compound, space group, system, theory, remark, result, measured
PbAs2O6, "P-31m, no. 162", -, MACE-MPA-0 (machine-learned potential), -, volume per atom 13.3 Å³ per atom, -
Sn5Se6, "R-3m, no. 166", -, rev-vdW-DF2, -, volume per atom 26.9 Å³ per atom, -
Al2SiSe, "R-3m, no. 166", -, TM, -, formation energy per atom -0.13 eV/atom, -
orthorhombic tridymite (SiO2), C2221, -2% uniaxial strain along [100], WC, -, electron effective mass m* 1.03 m_e, "SiO2 (amorphous): electron mass = 0.5 m_e (film, tunnelling effective mass, thermally grown thin oxide, Fowler-Nordheim tunnelling)"
CuNCO, "Cm, no. 8", +1.2% [010] uniaxial strain, PBEsol, doubtful, hole effective mass (harmonic mean over directions) 2.715 m_e, -
Ti2CoAu, P4/mmm, -, PBEsol+DMFT, -, calculated band-gap energy 0.00 eV, -
C14H12Cl6Si2, "P-1, no. 2", under 1.5 GPa, HSE06+D3, -, largest H–ligand distance in the first coordination shell 1.096 Å; dilatation ΔV/V -10.67 %, -
Cd3Zn2Se4Te, "Imm2, no. 44", -, GW (G0W0@HSE06), -, calculated minimum direct band gap 1.641 eV, -